Calculated properties

C6H8ClCuN2 (#15) by r2SCAN+rVV10 -> B_0 18 GPa
SrVF7 (#11) by r²SCAN -> B_0 57 GPa
TiSnSe (#129) by r²SCAN -> B_0 93 GPa
Zr6PtAs2 (P-62m) by r²SCAN -> B_0 134 GPa
Dy2V2O7 (Fd-3m) by r2SCAN+U -> B_0 216 GPa
Zr2CoCu (#11) by r²SCAN -> B_0 124 GPa
Sr2InBiN (#123) by r2SCAN+rVV10 -> B_0 54 GPa
BaGa2As2O7 (#155) by r²SCAN -> B_0 66 GPa
Sr2PtSi2 (#12) by r²SCAN -> B_0 57 GPa
La2Pd7Al12 (#174) by r²SCAN -> B_0 119 GPa
Rb2MnBr4 (#139) by r2SCAN+U+rVV10 -> B_0 21 GPa
HfZr2NiIr2Ga3 (#38) by r²SCAN -> B_0 171 GPa
Sr2TaN3 (C2/c) by r²SCAN -> B_0 76 GPa
CuGeAsSe (#160) by r²SCAN -> B_0 70 GPa
LiBiF6 (#148) by r²SCAN -> B_0 20 GPa
beta-Y2Si2O7 (#12) by r²SCAN -> B_0 148 GPa [experimental value: Y2Si2O7 (γ, P21/c): bulk modulus 112 GPa (ceramic)]
VCoNi2 (#38) by r²SCAN -> B_0 220 GPa
Hf2Zr3Co2 (#12) by r²SCAN -> B_0 110 GPa
Mn24Co5 (P1) by r²SCAN -> B_0 83 GPa
Mg4MnSe5 (#8) by r2SCAN+rVV10 -> B_0 52 GPa
ThCr2Si2-type TlCo2Se2 (#139) by r²SCAN -> B_0 45 GPa
YSc3S4 (#65) by r²SCAN -> B_0 104 GPa
KAuO2 (#47) by r²SCAN -> B_0 57 GPa
Y3CoNi (#12) by r²SCAN -> B_0 56 GPa
ThGeTe (#139) by r2SCAN+rVV10 -> B_0 82 GPa
VCrAs2 (#26) by r²SCAN -> B_0 95 GPa
MgPtSn2 (#63) by r²SCAN -> B_0 88 GPa
C6H18Cl4P2Si (#14) by r2SCAN+rVV10 -> B_0 12 GPa
GdRh5 (#191) by r²SCAN -> B_0 196 GPa
C18H18N4O8S2Zn (#2) by r2SCAN+rVV10 -> B_0 26 GPa
CaZn (#62) by r²SCAN -> B_0 34 GPa
Hf3GaC2 (P63/mmc) by r²SCAN -> B_0 169 GPa